rev-vdW-DF2 run on Nb_5 cluster on the clean MgO(100) surface, lowest form found, unreacted with the surface (remark: the same calculation in r2SCAN+rVV10 missed its lab check; the program warned about an electronic state) finished: binding energy per atom against free atoms (positive if bound) = 4.82 eV